We ran SevenNet-0 (machine-learned potential) on BaSr3Ca2Tc2O12 (space group P-4) and found that its highest zone-centre vibration of the computed cell is 737.9 cm⁻¹ and its energy of mixing from Ba2CaTcO6 and Sr2CaTcO6 in the I4/m structure is 6.438 meV/atom.
We ran PBEsol on SrGa2O4 (space group Fd-3m) and found that its highest zone-centre vibration of the computed cell is 686.7 cm⁻¹ and its Poisson's ratio (Hill average) is 0.413.
We ran HSE06 on Cu3NiTe2Se2 (space group Cmm2) and found that its highest zone-centre vibration of the computed cell is 247.7 cm⁻¹.
We ran PET-OMat-S (machine-learned potential) on Ba3SrRhAu (space group Pmm2) and found that its highest zone-centre vibration of the computed cell is 117.5 cm⁻¹.
When Lu4S3O4 (space group Amm2) is calculated with MACE-MPA-0 (machine-learned potential), the highest zone-centre vibration of the computed cell is 494.4 cm⁻¹.
When AgBC4PN3 (space group R3m) is calculated with PET-MAD-S 1.6 (machine-learned potential), the highest zone-centre vibration of the computed cell is 2157 cm⁻¹.
We ran MACE-MPA-0+D3(BJ) (machine-learned potential) on CsLiCuAgBr4 (space group C2) and found that its highest zone-centre vibration of the computed cell is 308.0 cm⁻¹.
When Ca2Au3Ag (space group Fmmm) is calculated with PET-OMat-S (machine-learned potential), the highest zone-centre vibration of the computed cell is 201.6 cm⁻¹.
When Sc4MgCdS8 (space group F-43m) is calculated with PBEsol, the highest zone-centre vibration of the computed cell is 371.2 cm⁻¹ and the energy of mixing from Sc2CdS4 and Sc2MgS4 in the Fd-3m structure is 0.536 meV/atom.
When BaMg2N2O8 (space group P-3) is calculated with PBEsol, the highest zone-centre vibration of the computed cell is 1085 cm⁻¹.
We ran SevenNet-0 (machine-learned potential) on Ti4Fe4CoIr3In4 (space group P-43m) and found that its highest zone-centre vibration of the computed cell is 208.5 cm⁻¹.
We ran SevenNet-0 (machine-learned potential) on Pb3GeSi4C4Sn4 (space group C2) (remark: doubtful: it relaxed to a cell whose proportions differ from the given one's by over 8%) and found that its highest zone-centre vibration of the computed cell is 795.8 cm⁻¹.